Relaxed structures from a DFT study of OH adsorbed on graphite(0001)

They can include metastable forms and reference structures, such as a clean host or a free molecule. Learned potentials proposed many of the starting structures, and made any amorphous part.

A slab (C150HO, net moment 0.3 μB), relaxed in r2SCAN+rVV10 with the first 100 atoms held:
152
Lattice="12.2736 0 0 -6.1368 10.6293 0 0 0 24" pbc="T T F"
C 0 0 5
C 2.455 0 5
C 4.909 0 5
C 7.364 0 5
C 9.819 0 5
C 0 1.417 5
C 2.455 1.417 5
C 4.909 1.417 5
C 7.364 1.417 5
C 9.819 1.417 5
C -1.227 2.126 5
C 1.227 2.126 5
C 3.682 2.126 5
C 6.137 2.126 5
C 8.591 2.126 5
C -1.227 3.543 5
C 1.227 3.543 5
C 3.682 3.543 5
C 6.137 3.543 5
C 8.591 3.543 5
C -2.455 4.252 5
C 0 4.252 5
C 2.455 4.252 5
C 4.909 4.252 5
C 7.364 4.252 5
C -2.455 5.669 5
C 0 5.669 5
C 2.455 5.669 5
C 4.909 5.669 5
C 7.364 5.669 5
C -3.682 6.378 5
C -1.227 6.378 5
C 1.227 6.378 5
C 3.682 6.378 5
C 6.137 6.378 5
C -3.682 7.795 5
C -1.227 7.795 5
C 1.227 7.795 5
C 3.682 7.795 5
C 6.137 7.795 5
C -4.909 8.503 5
C -2.455 8.503 5
C 0 8.503 5
C 2.455 8.503 5
C 4.909 8.503 5
C -4.909 9.921 5
C -2.455 9.921 5
C 0 9.921 5
C 2.455 9.921 5
C 4.909 9.921 5
C 0 0 8.342
C 2.455 0 8.342
C 4.909 0 8.342
C 7.364 0 8.342
C 9.819 0 8.342
C 1.227 0.709 8.342
C 3.682 0.709 8.342
C 6.137 0.709 8.342
C 8.591 0.709 8.342
C 11.046 0.709 8.342
C -1.227 2.126 8.342
C 1.227 2.126 8.342
C 3.682 2.126 8.342
C 6.137 2.126 8.342
C 8.591 2.126 8.342
C 0 2.834 8.342
C 2.455 2.834 8.342
C 4.909 2.834 8.342
C 7.364 2.834 8.342
C 9.819 2.834 8.342
C -2.455 4.252 8.342
C 0 4.252 8.342
C 2.455 4.252 8.342
C 4.909 4.252 8.342
C 7.364 4.252 8.342
C -1.227 4.96 8.342
C 1.227 4.96 8.342
C 3.682 4.96 8.342
C 6.137 4.96 8.342
C 8.591 4.96 8.342
C -3.682 6.378 8.342
C -1.227 6.378 8.342
C 1.227 6.378 8.342
C 3.682 6.378 8.342
C 6.137 6.378 8.342
C -2.455 7.086 8.342
C 0 7.086 8.342
C 2.455 7.086 8.342
C 4.909 7.086 8.342
C 7.364 7.086 8.342
C -4.909 8.503 8.342
C -2.455 8.503 8.342
C 0 8.503 8.342
C 2.455 8.503 8.342
C 4.909 8.503 8.342
C -3.682 9.212 8.342
C -1.227 9.212 8.342
C 1.227 9.212 8.342
C 3.682 9.212 8.342
C 6.137 9.212 8.342
C 2.401 1.398 11.745
C 4.858 1.39 11.671
C 7.311 1.39 11.672
C 9.769 1.399 11.744
C 3.632 2.101 11.679
C 6.085 2.099 11.66
C 8.538 2.102 11.682
C -1.285 3.511 11.748
C 1.182 3.51 11.745
C 3.631 3.516 11.666
C 6.085 3.517 11.653
C 8.538 3.517 11.672
C 2.406 4.224 11.678
C 4.86 4.225 11.653
C 7.31 4.226 11.656
C 9.764 4.224 11.684
C -2.507 5.642 11.675
C -0.052 5.633 11.709
C 2.404 5.642 11.671
C 4.859 5.64 11.653
C 7.311 5.641 11.655
C -1.282 6.349 11.691
C 1.178 6.349 11.688
C 3.63 6.349 11.659
C 6.085 6.347 11.655
C 8.54 6.35 11.663
C -3.733 7.766 11.675
C -1.28 7.767 11.69
C 1.177 7.766 11.687
C 3.63 7.766 11.671
C 6.085 7.766 11.67
C -2.508 8.474 11.691
C -0.052 8.476 11.692
C 2.404 8.474 11.687
C 4.86 8.472 11.681
C 7.311 8.473 11.683
C -4.968 9.89 11.747
C -2.514 9.897 11.709
C -0.052 9.895 11.688
C 2.409 9.897 11.705
C 4.866 9.89 11.742
C -1.279 10.604 11.689
C 1.174 10.604 11.688
C 3.627 10.6 11.746
C 1.2 2.112 11.818
C 10.973 2.112 11.82
C -0.052 4.227 11.752
C -3.732 10.6 11.752
C 6.086 10.577 11.819
C -0.049 1.391 12.202
O 0.018 1.428 13.688
H 11.502 0.973 14.012

A slab (C150HO, net moment 0.5 μB), relaxed in r2SCAN+rVV10 with the first 100 atoms held:
152
Lattice="12.2736 0 0 -6.1368 10.6293 0 0 0 24" pbc="T T F"
C 0 0 5
C 2.455 0 5
C 4.909 0 5
C 7.364 0 5
C 9.819 0 5
C 0 1.417 5
C 2.455 1.417 5
C 4.909 1.417 5
C 7.364 1.417 5
C 9.819 1.417 5
C -1.227 2.126 5
C 1.227 2.126 5
C 3.682 2.126 5
C 6.137 2.126 5
C 8.591 2.126 5
C -1.227 3.543 5
C 1.227 3.543 5
C 3.682 3.543 5
C 6.137 3.543 5
C 8.591 3.543 5
C -2.455 4.252 5
C 0 4.252 5
C 2.455 4.252 5
C 4.909 4.252 5
C 7.364 4.252 5
C -2.455 5.669 5
C 0 5.669 5
C 2.455 5.669 5
C 4.909 5.669 5
C 7.364 5.669 5
C -3.682 6.378 5
C -1.227 6.378 5
C 1.227 6.378 5
C 3.682 6.378 5
C 6.137 6.378 5
C -3.682 7.795 5
C -1.227 7.795 5
C 1.227 7.795 5
C 3.682 7.795 5
C 6.137 7.795 5
C -4.909 8.503 5
C -2.455 8.503 5
C 0 8.503 5
C 2.455 8.503 5
C 4.909 8.503 5
C -4.909 9.921 5
C -2.455 9.921 5
C 0 9.921 5
C 2.455 9.921 5
C 4.909 9.921 5
C 0 0 8.342
C 2.455 0 8.342
C 4.909 0 8.342
C 7.364 0 8.342
C 9.819 0 8.342
C 1.227 0.709 8.342
C 3.682 0.709 8.342
C 6.137 0.709 8.342
C 8.591 0.709 8.342
C 11.046 0.709 8.342
C -1.227 2.126 8.342
C 1.227 2.126 8.342
C 3.682 2.126 8.342
C 6.137 2.126 8.342
C 8.591 2.126 8.342
C 0 2.834 8.342
C 2.455 2.834 8.342
C 4.909 2.834 8.342
C 7.364 2.834 8.342
C 9.819 2.834 8.342
C -2.455 4.252 8.342
C 0 4.252 8.342
C 2.455 4.252 8.342
C 4.909 4.252 8.342
C 7.364 4.252 8.342
C -1.227 4.96 8.342
C 1.227 4.96 8.342
C 3.682 4.96 8.342
C 6.137 4.96 8.342
C 8.591 4.96 8.342
C -3.682 6.378 8.342
C -1.227 6.378 8.342
C 1.227 6.378 8.342
C 3.682 6.378 8.342
C 6.137 6.378 8.342
C -2.455 7.086 8.342
C 0 7.086 8.342
C 2.455 7.086 8.342
C 4.909 7.086 8.342
C 7.364 7.086 8.342
C -4.909 8.503 8.342
C -2.455 8.503 8.342
C 0 8.503 8.342
C 2.455 8.503 8.342
C 4.909 8.503 8.342
C -3.682 9.212 8.342
C -1.227 9.212 8.342
C 1.227 9.212 8.342
C 3.682 9.212 8.342
C 6.137 9.212 8.342
C 4.926 0.009 11.685
C 7.378 0.009 11.684
C 4.925 1.424 11.7
C 7.379 1.424 11.699
C 3.691 2.131 11.718
C 6.152 2.133 11.697
C 8.614 2.131 11.718
C -1.21 3.555 11.69
C 1.241 3.555 11.691
C 3.696 3.554 11.698
C 6.152 3.552 11.7
C 8.609 3.554 11.697
C -2.439 4.262 11.681
C 0.015 4.262 11.679
C 2.47 4.262 11.681
C 4.923 4.261 11.695
C 7.381 4.261 11.695
C -2.439 5.678 11.671
C 0.015 5.68 11.666
C 2.47 5.678 11.671
C 4.922 5.679 11.696
C 7.382 5.679 11.696
C -3.665 6.386 11.682
C -1.21 6.387 11.666
C 1.241 6.387 11.665
C 3.696 6.386 11.681
C 6.152 6.394 11.714
C -3.662 7.804 11.693
C -1.209 7.802 11.668
C 1.24 7.802 11.668
C 3.693 7.804 11.693
C -2.438 8.512 11.683
C 0.015 8.511 11.667
C 2.468 8.512 11.683
C -2.438 9.927 11.695
C 0.015 9.929 11.674
C 2.468 9.927 11.694
C 2.47 0.001 11.759
C 9.835 0.001 11.758
C 2.472 1.427 11.763
C 9.832 1.427 11.762
C 0.015 1.454 11.829
C -1.204 2.138 11.757
C 1.235 2.138 11.757
C 6.152 7.801 11.756
C -4.887 8.519 11.755
C 4.918 8.519 11.754
C -4.872 9.918 11.831
C 4.903 9.918 11.831
C 0.015 0.012 12.213
O 0.015 0.088 13.701
H 6.16 9.807 14.024

A slab (C150HO, net moment 0.8 μB), relaxed in r2SCAN+rVV10 with the first 100 atoms held:
152
Lattice="12.2736 0 0 -6.1368 10.6293 0 0 0 24" pbc="T T F"
C 0 0 5
C 2.455 0 5
C 4.909 0 5
C 7.364 0 5
C 9.819 0 5
C 0 1.417 5
C 2.455 1.417 5
C 4.909 1.417 5
C 7.364 1.417 5
C 9.819 1.417 5
C -1.227 2.126 5
C 1.227 2.126 5
C 3.682 2.126 5
C 6.137 2.126 5
C 8.591 2.126 5
C -1.227 3.543 5
C 1.227 3.543 5
C 3.682 3.543 5
C 6.137 3.543 5
C 8.591 3.543 5
C -2.455 4.252 5
C 0 4.252 5
C 2.455 4.252 5
C 4.909 4.252 5
C 7.364 4.252 5
C -2.455 5.669 5
C 0 5.669 5
C 2.455 5.669 5
C 4.909 5.669 5
C 7.364 5.669 5
C -3.682 6.378 5
C -1.227 6.378 5
C 1.227 6.378 5
C 3.682 6.378 5
C 6.137 6.378 5
C -3.682 7.795 5
C -1.227 7.795 5
C 1.227 7.795 5
C 3.682 7.795 5
C 6.137 7.795 5
C -4.909 8.503 5
C -2.455 8.503 5
C 0 8.503 5
C 2.455 8.503 5
C 4.909 8.503 5
C -4.909 9.921 5
C -2.455 9.921 5
C 0 9.921 5
C 2.455 9.921 5
C 4.909 9.921 5
C 0 0 8.342
C 2.455 0 8.342
C 4.909 0 8.342
C 7.364 0 8.342
C 9.819 0 8.342
C 1.227 0.709 8.342
C 3.682 0.709 8.342
C 6.137 0.709 8.342
C 8.591 0.709 8.342
C 11.046 0.709 8.342
C -1.227 2.126 8.342
C 1.227 2.126 8.342
C 3.682 2.126 8.342
C 6.137 2.126 8.342
C 8.591 2.126 8.342
C 0 2.834 8.342
C 2.455 2.834 8.342
C 4.909 2.834 8.342
C 7.364 2.834 8.342
C 9.819 2.834 8.342
C -2.455 4.252 8.342
C 0 4.252 8.342
C 2.455 4.252 8.342
C 4.909 4.252 8.342
C 7.364 4.252 8.342
C -1.227 4.96 8.342
C 1.227 4.96 8.342
C 3.682 4.96 8.342
C 6.137 4.96 8.342
C 8.591 4.96 8.342
C -3.682 6.378 8.342
C -1.227 6.378 8.342
C 1.227 6.378 8.342
C 3.682 6.378 8.342
C 6.137 6.378 8.342
C -2.455 7.086 8.342
C 0 7.086 8.342
C 2.455 7.086 8.342
C 4.909 7.086 8.342
C 7.364 7.086 8.342
C -4.909 8.503 8.342
C -2.455 8.503 8.342
C 0 8.503 8.342
C 2.455 8.503 8.342
C 4.909 8.503 8.342
C -3.682 9.212 8.342
C -1.227 9.212 8.342
C 1.227 9.212 8.342
C 3.682 9.212 8.342
C 6.137 9.212 8.342
C 2.44 0.01 11.706
C 4.895 0.009 11.708
C 7.35 0.009 11.708
C 9.805 0.009 11.707
C 12.26 0.008 11.705
C -0.013 1.427 11.717
C 2.44 1.427 11.701
C 4.895 1.427 11.706
C 7.35 1.426 11.707
C 9.806 1.427 11.705
C 1.216 2.136 11.698
C 3.668 2.135 11.703
C 6.123 2.135 11.707
C 8.578 2.135 11.706
C 11.031 2.136 11.705
C -1.241 3.552 11.704
C 1.214 3.551 11.701
C 3.668 3.552 11.704
C 6.123 3.552 11.707
C 8.578 3.552 11.706
C -0.014 4.26 11.705
C 2.441 4.26 11.703
C 4.896 4.261 11.706
C 7.35 4.261 11.707
C 9.806 4.26 11.706
C -2.469 5.678 11.707
C -0.014 5.676 11.707
C 2.441 5.677 11.706
C 4.896 5.678 11.707
C 7.35 5.678 11.707
C -1.241 6.386 11.708
C 1.214 6.386 11.707
C 3.668 6.386 11.707
C 6.123 6.386 11.707
C 8.578 6.387 11.707
C -3.696 7.804 11.707
C -1.242 7.804 11.709
C 1.214 7.803 11.709
C 3.668 7.804 11.707
C 6.123 7.804 11.707
C -2.469 8.513 11.709
C -0.014 8.512 11.709
C 2.441 8.512 11.708
C 4.896 8.512 11.706
C 7.35 8.513 11.706
C -4.924 9.93 11.704
C -2.47 9.931 11.708
C -0.014 9.93 11.709
C 2.441 9.93 11.709
C 4.897 9.93 11.705
O 0.185 1.533 14.259
H 11.607 1.118 14.467

A slab (C150HO, net moment 0.8 μB), relaxed in r2SCAN+rVV10 with the first 100 atoms held:
152
Lattice="12.2736 0 0 -6.1368 10.6293 0 0 0 24" pbc="T T F"
C 0 0 5
C 2.455 0 5
C 4.909 0 5
C 7.364 0 5
C 9.819 0 5
C 0 1.417 5
C 2.455 1.417 5
C 4.909 1.417 5
C 7.364 1.417 5
C 9.819 1.417 5
C -1.227 2.126 5
C 1.227 2.126 5
C 3.682 2.126 5
C 6.137 2.126 5
C 8.591 2.126 5
C -1.227 3.543 5
C 1.227 3.543 5
C 3.682 3.543 5
C 6.137 3.543 5
C 8.591 3.543 5
C -2.455 4.252 5
C 0 4.252 5
C 2.455 4.252 5
C 4.909 4.252 5
C 7.364 4.252 5
C -2.455 5.669 5
C 0 5.669 5
C 2.455 5.669 5
C 4.909 5.669 5
C 7.364 5.669 5
C -3.682 6.378 5
C -1.227 6.378 5
C 1.227 6.378 5
C 3.682 6.378 5
C 6.137 6.378 5
C -3.682 7.795 5
C -1.227 7.795 5
C 1.227 7.795 5
C 3.682 7.795 5
C 6.137 7.795 5
C -4.909 8.503 5
C -2.455 8.503 5
C 0 8.503 5
C 2.455 8.503 5
C 4.909 8.503 5
C -4.909 9.921 5
C -2.455 9.921 5
C 0 9.921 5
C 2.455 9.921 5
C 4.909 9.921 5
C 0 0 8.342
C 2.455 0 8.342
C 4.909 0 8.342
C 7.364 0 8.342
C 9.819 0 8.342
C 1.227 0.709 8.342
C 3.682 0.709 8.342
C 6.137 0.709 8.342
C 8.591 0.709 8.342
C 11.046 0.709 8.342
C -1.227 2.126 8.342
C 1.227 2.126 8.342
C 3.682 2.126 8.342
C 6.137 2.126 8.342
C 8.591 2.126 8.342
C 0 2.834 8.342
C 2.455 2.834 8.342
C 4.909 2.834 8.342
C 7.364 2.834 8.342
C 9.819 2.834 8.342
C -2.455 4.252 8.342
C 0 4.252 8.342
C 2.455 4.252 8.342
C 4.909 4.252 8.342
C 7.364 4.252 8.342
C -1.227 4.96 8.342
C 1.227 4.96 8.342
C 3.682 4.96 8.342
C 6.137 4.96 8.342
C 8.591 4.96 8.342
C -3.682 6.378 8.342
C -1.227 6.378 8.342
C 1.227 6.378 8.342
C 3.682 6.378 8.342
C 6.137 6.378 8.342
C -2.455 7.086 8.342
C 0 7.086 8.342
C 2.455 7.086 8.342
C 4.909 7.086 8.342
C 7.364 7.086 8.342
C -4.909 8.503 8.342
C -2.455 8.503 8.342
C 0 8.503 8.342
C 2.455 8.503 8.342
C 4.909 8.503 8.342
C -3.682 9.212 8.342
C -1.227 9.212 8.342
C 1.227 9.212 8.342
C 3.682 9.212 8.342
C 6.137 9.212 8.342
C 0.013 1.382 11.707
C 2.468 1.381 11.706
C 4.922 1.38 11.708
C 7.377 1.382 11.708
C 9.832 1.382 11.708
C 1.24 2.09 11.707
C 3.695 2.09 11.708
C 6.15 2.09 11.709
C 8.604 2.09 11.708
C 11.059 2.09 11.707
C -1.215 3.508 11.707
C 1.24 3.507 11.708
C 3.695 3.507 11.709
C 6.15 3.507 11.709
C 8.604 3.508 11.708
C 0.012 4.216 11.707
C 2.467 4.216 11.708
C 4.922 4.216 11.709
C 7.377 4.216 11.709
C 9.832 4.217 11.707
C -2.442 5.634 11.705
C 0.012 5.633 11.706
C 2.467 5.634 11.709
C 4.923 5.634 11.709
C 7.378 5.634 11.708
C -1.215 6.341 11.706
C 1.24 6.342 11.707
C 3.695 6.342 11.708
C 6.15 6.343 11.708
C 8.605 6.343 11.706
C -3.668 7.761 11.701
C -1.215 7.76 11.716
C 1.24 7.761 11.705
C 3.695 7.76 11.707
C 6.15 7.76 11.706
C -2.445 8.47 11.698
C 0.014 8.469 11.705
C 2.468 8.468 11.706
C 4.923 8.468 11.707
C 7.378 8.468 11.703
C -4.896 9.885 11.704
C -2.442 9.884 11.7
C 0.013 9.885 11.704
C 2.467 9.885 11.707
C 4.922 9.885 11.707
C -3.669 10.593 11.703
C -1.215 10.593 11.705
C 1.24 10.594 11.706
C 3.695 10.594 11.707
C 6.15 10.594 11.706
O -1.43 7.91 14.262
H -0.621 7.419 14.472
